With r2SCAN, we obtain for HfZr2N3 [C2/m] a shortest Zr–neighbor distance in the first coordination shell of 2.264 Å and a d_max from Zr to its first coordination shell of 2.334 Å. With PBE+D3(BJ), we obtain for Hf3 S6 Se2 Zr1 [Pm, No. 6] a shortest Zr–neighbor distance in the first coordination shell of 2.543 Å and a d_max from Zr to its first coordination shell of 2.685 Å. With r2SCAN, we obtain for C1 Hf1 N1 Zr1 [Cm, No. 8] a shortest Zr–neighbor distance in the first coordination shell of 2.292 Å and a d_max from Zr to its first coordination shell of 2.334 Å. With PBE+D3(BJ), we obtain for ZrPtSe4 [P2/m] a shortest Zr–neighbor distance in the first coordination shell of 2.662 Å and a d_max from Zr to its first coordination shell of 2.683 Å. With PBEsol, we obtain for O8 V3 Zr1 [C2/m, No. 12] a shortest Zr–neighbor distance in the first coordination shell of 2.063 Å and a d_max from Zr to its first coordination shell of 2.076 Å. With PBEsol, we obtain for O8 Ti3 Zr1 [P2, No. 3] a shortest Zr–neighbor distance in the first coordination shell of 2.015 Å and a d_max from Zr to its first coordination shell of 2.194 Å. Calculations on ZrSnO4 [C2] with r2SCAN yield a shortest Zr–neighbor distance in the first coordination shell of 1.952 Å and a d_max from Zr to its first coordination shell of 1.960 Å. Calculations on Se4 Ti1 Zr1 [P2/m, No. 10] with PBE+D3(BJ) yield a shortest Zr–neighbor distance in the first coordination shell of 2.661 Å and a d_max from Zr to its first coordination shell of 2.664 Å. With PBEsol, we obtain for monoclinic ZrO2 [P21/c] a shortest Zr–neighbor distance in the first coordination shell of 2.050 Å and a d_max from Zr to its first coordination shell of 2.251 Å.